First-principles data

Q: What does r²SCAN+rVV10 on rescaled rev-vdW-DF2 geometries give for Ge substituting for one Ru atom 3.9 Å beneath the stepped Ru(10-15) surface (remark: the same calculation in rev-vdW-DF2 missed its lab check on pure metals)?
A: The ΔE_sub (Ge from Ge(s), Ru to Ru(s)) is 0.14 eV.

Task: estimate the r²SCAN result for interstitial Sn in amorphous Ti42Si8N50 (initially placed in the largest voids and relaxed, averaged over sites) (remark: this method missed its lab check; a learned potential made the glass; the glass settled further at some sites; single hops understate the barrier to diffusion).
Answer: minimum migration energy for one hop 2.98 eV and solution energy at the saddle point of the lowest-barrier hop, relative to bulk Sn 3.80 eV

Q: What does optB88-vdW//rev-vdW-DF2 give for the reaction NCCN* → 2 CN* on Mo(321) (remark: the same calculation in rev-vdW-DF2 missed its lab check)?
A: The activation barrier relative to the adsorbed reactant is 0.04 eV.

Task: estimate the r²SCAN-D4//ωB97X-D3(BJ) result for gaseous B(tBu)Cl2 (name: (tert-butyl)dichloroborane) (remark: not checked against measurements).
Answer: adiabatic electron affinity 0.38 eV and vertical detachment energy of the anion 1.38 eV

Task: estimate the CCSD(T)//ωB97X-D3(BJ) result for the gas-phase ion-pair dissociation e⁻ + Si(O)H(OH) → SiH(OH)⁺ + O⁻ + e⁻ (remark: not checked against measurements).
Answer: minimum energy thermochemically required for the reaction at 0 K 13.64 eV

Q: What does HSE06 (partly with r²SCAN force constants) + T-matrix and Boltzmann transport give for Zn on Al's site in zinc-blende AlAs [F-43m] (charge -1, no free-carrier scattering, 1e20 defects/cm³) (remark: the same calculation in r2SCAN missed its lab check on dopants that give free carriers; the defect's scattering is probably a little low)?
A: The mean defect scattering rate of 0.5 THz phonons is 0.0065 ns⁻¹, the mean defect scattering rate of 1 THz phonons is 0.15 ns⁻¹, the mean defect scattering rate of 1.5 THz phonons is 1.6 ns⁻¹, the mean defect scattering rate of 2 THz phonons is 26 ns⁻¹, the mean defect scattering rate of 3 THz phonons is 49 ns⁻¹ and the mean defect scattering rate of 4 THz phonons is 38 ns⁻¹.

Q: What does harmonic transition-state theory on r²SCAN+rVV10//rev-vdW-DF2 give for the reaction CCHCHCHCC* → CHCHCHC* + C2* on Si-terminated tetragonal WSi2(112) (remark: the same calculation in rev-vdW-DF2 missed its lab check on barriers)?
A: The log10(k1/s⁻¹), forward step, T = 200 °C is -6.4, the log10(k1/s⁻¹), forward step, T = 300 °C is -2.9, the log10(k1/s⁻¹), forward step, T = 400 °C is -0.5 and the lg(k_rev/s⁻¹) at 300 °C, site-normalised, unit coverages is 3.3.

Q: What does LC-ωPBE-D3(BJ)/SMD//B3LYP-D4 give for the aqueous cleavage of the Si-N bond of SiF3-N(SiH3)2 (a cluster model of silicon nitride) by water (helped by NH3) (3 further explicit waters, etchant at 1 mol/L, associative path) (remark: this method missed its lab check; in ωB97M-V/SMD it lies below a neighboring minimum, so is no barrier from that side)?
A: The free energy of the second transition state (2 hydrogen transfers) with respect to the isolated reactants at 25 °C is -4.2 kJ/mol.

Task: estimate the B2GP-PLYP-D3(BJ)//ωB97X-D3(BJ) result for the gas-phase dissociative electron attachment e⁻ + HfI(NMe2)2 → HfI(NMe2) + NMe2⁻ (remark: not checked against measurements).
Answer: minimum energy thermochemically required for the reaction at 0 K 3.54 eV

Task: estimate the HSE06 on r²SCAN geometries result for interstitial Ir in amorphous HfO2 (charge state q = +1, electron chemical potential at midgap, average over the cells' most stable sites) (remark: not checked against measurements; a learned potential made the glass; the glass settled further in some cells).
Answer: solution energy relative to an isolated Ir atom -4.08 eV

Q: What does r²SCAN give for an O atom (neighbours In at 2.04 Å (which has 5 O), In at 2.07 Å (4 O), In at 2.25 Å (4 O); 3.54 Å from the defect) at an O vacancy (charge 0; the missing O was bonded to 2 In and 1 Ga; nearest metals In at 1.8 Å, In at 2.3 Å, Ga at 2.6 Å, Ga at 3.0 Å and Ga at 3.3 Å) in amorphous oxide with a metal composition of In:Ga:Zn = 3:2:1 (remark: not checked against measurements; a learned potential made the glass; it may ionize in a larger cell; with the core hole its sign may differ)?
A: The initial-state oxygen 1s core-electron binding energy minus its mean value in the film without defects is -0.24 eV and the O 1s BE shift (initial state only, same atom, defective minus pristine) is -0.36 eV.

Task: estimate the r²SCAN result for a zirconium-site vacancy (VZr) in Zr3Al [Pm-3m].
Answer: defect relaxation volume (108-site supercell) -9.1 Å^3

Q: What does scalar-relativistic MP2 give for a pair of neutral C and Cs atoms in vacuum (lowest electronic state found, relative to the separated-atom limit) (remark: not checked against measurements)?
A: The interatomic potential energy U(r) at r = 0.15 Å is 10723.5 eV, the interatomic potential energy U(r) at r = 0.2 Å is 6195.0 eV, the interatomic potential energy U(r) at r = 0.25 Å is 3835.1 eV, the interatomic potential energy U(r) at r = 0.3 Å is 2528.8 eV, the interatomic potential energy U(r) at r = 0.35 Å is 1764.4 eV and the interatomic potential energy U(r) at r = 0.4 Å is 1280.9 eV.

Q: What does transition-state theory on optB88-vdW//r²SCAN+rVV10 (no better than guessing on published processes) give for the initial uptake of bis(acetylacetonato)dicarbonylruthenium with no inhibitor on pristine Ru(0001) compared to a-Ta2O5 with a surface OH density of 4.7 per nm² (precursor pressure of 10 Pa) (remark: r2SCAN+rVV10 missed its lab check on sticking probabilities; first steps on ideal surfaces, not a film's selectivity; one patch of a glass that a learned potential made; the limits are for a further step that takes 1 s or no time; the slab has a lower form; this approach missed its lab check on selectivity; uptake on Ru(0001) may be too high; uptake on Ta2O5 may be too low)?
A: The lower limit of log10 r_uptake(Ru(0001)) − log10 r_uptake(Ta2O5) at 250 °C is 0.0 and the upper limit of log10 of the uptake rate on Ru(0001) over that on Ta2O5 at 250 °C is 3.8.

Task: estimate the r²SCAN+rVV10 result for the reaction Zn* + 2 HCl(g) + 2 CH3CN(g) → Zn vacancy holding 2 H + ZnCl2(CH3CN)2(g) at a top Zn atom (originally bonded to 3 O) on clean (10-10)-oriented slab of wurtzite ZnO (1.34 nm^2 surface supercell) (remark: not checked against measurements).
Answer: ΔE_rxn per atom removed (overall reaction) -2.37 eV

Task: estimate the optB88-vdW result for the SiF2/C54-TiSi2(001) adsorption system with a bare substrate (molecular adsorbate, areal density 0.64 nm⁻²) (remark: the thin slab distorts; the surface is metastable, as it has a lower form; a bond of the surface opens).
Answer: length of the shortest adsorbate-to-surface F-Ti bond 2.16 angstrom

Q: What does ωB97M-V//r²SCAN+rVV10 with a CCSD(T) cluster correction give for the reaction O-Si(nPr)(OMe)2* + H → O-Si(nPr)(OMe)* + MeOH (ligand's removal by a hydrogen atom; following O-H* + Si(nPr)(OMe)3 → O-Si(nPr)(OMe)2* + MeOH; the grafted Si is bonded to one O of the surface) on alpha-cristobalite SiO2 (101) surface, single silanol coverage 4.9 /nm² (periodic surface cell, 1.63 nm²) (remark: not checked against measurements)?
A: The transition-state energy relative to the adsorbed state is 1.68 eV, the ETS − E(separated reactants) is 1.69 eV, the reverse barrier from the adsorbed products is 1.03 eV and the Ea,overall incl. desorption (largest energy increase from any state to a later one) is 1.69 eV.

Q: What does r²SCAN+rVV10 give for an isolated Co adatom on F-covered Si(111) (F bound 1:1 to the top-layer Si atoms) (remark: this method missed its lab check on metal adatoms; the adatom is metastable, as it's lower once it enters or rearranges the surface; it lies within the top layers, so is no ordinary adatom; may depend on the cell and k-mesh; an idealized termination)?
A: The ΔE_ads from the free atom (negative = exothermic) is -3.278 eV.

Task: estimate the transition-state theory on HSE06-D3(BJ)//r²SCAN+rVV10 result for the reaction O-H* + Mo(MeCp)(CO)2(NO) → O-Mo(CO)2(NO)* + MeCpH (Mo(MeCp)(CO)2(NO) = dicarbonyl(methylcyclopentadienyl)(nitrosyl)molybdenum) at a full inhibitor layer of acetic acid (bound by AcOH + OH* → C2H3O2* + H2O; 5.4 per nm²) on a-Al2O3 with a surface OH coverage of 7.2 per nm² (1.11 nm² slab cell, gas phase at 10 Pa) (remark: not checked against measurements; one patch of a glass that a learned potential made; the reference layer relaxed to a lower form; the slab has a lower form; with estimated vibrations).
Answer: log10 of the first-order rate constant for reaction of the adsorbed species, in s⁻¹, at 250 °C -18.8

Q: What does r²SCAN+rVV10 give for a parallel bilayer of ZrSe2 on GaSe in AbbA AbC stacking (atomic planes listed from the bottom, A/B/C for anions, layers strained to share one in-plane unit cell) (remark: not checked against measurements)?
A: The ΔE relative to the AbbA BcA configuration is 75.42 meV per unit cell, the d_int (distance between the layers' facing atomic planes) is 3.798 angstrom and the ΔV (top vacuum − bottom vacuum) is -151.6 mV.

Q: What does harmonic transition-state theory on RPBE//rev-vdW-DF2 give for the elementary step Mo(NH2)Cl* → MoCl* + NH2* on the Mo/N termination of β-Mo2N(001) (remark: the program warned about an electronic state)?
A: The log10(k1/s⁻¹), forward step, T = 200 °C is 3.5, the log10(k1/s⁻¹), forward step, T = 300 °C is 5.3 and the log10(k1/s⁻¹), forward step, T = 400 °C is 6.6.

Q: What does harmonic transition-state theory on optB88-vdW//rev-vdW-DF2 give for the surface reaction HBr(ads) → Br(ads) + H(ads) on Si-terminated t-MoSi2(112), t = tetragonal (remark: the same calculation in rev-vdW-DF2 missed its lab check on barriers)?
A: The log10(k1/s⁻¹), forward step, T = 200 °C is 12.1, the log10(k1/s⁻¹), forward step, T = 300 °C is 12.1, the log10(k1/s⁻¹), forward step, T = 400 °C is 12.1, the lg(k_rev/s⁻¹) at 300 °C, site-normalised, unit coverages is -2.8 and the log10 γ at 300 °C, γ = reaction probability per gas-surface collision is -0.1.

Task: estimate the harmonic transition-state theory on optB88-vdW//rev-vdW-DF2 result for the reaction CHCHCHCCCHO* + O* → CCHCHCCCHO* + OH* on Rh(211) (remark: the same calculation in rev-vdW-DF2 missed its lab check on barriers).
Answer: base-10 logarithm of the per-site forward rate constant in s⁻¹ at 200 °C and unit coverages 0.5, base-10 logarithm of the per-site forward rate constant in s⁻¹ at 300 °C and unit coverages 2.7, base-10 logarithm of the per-site forward rate constant in s⁻¹ at 400 °C and unit coverages 4.2 and lg(k_rev/s⁻¹) at 300 °C, site-normalised, unit coverages -1.4

Q: What does ωB97X-D3(BJ) give for gaseous ZnMe2(NHMe2)⁺ (doublet, cation of: (dimethylamine)dimethylzinc)?
A: The shortest centre–ligand Zn–C bond distance is 1.952 angstrom, the maximum centre-to-ligand Zn–C distance is 2.253 angstrom, the R_Zn–N is 2.018 angstrom, the bond angle ∠(C–Zn–C) is 102 deg, the smallest carbon–zinc–nitrogen angle is 106 deg and the largest ∠C–Zn–N is 152 deg.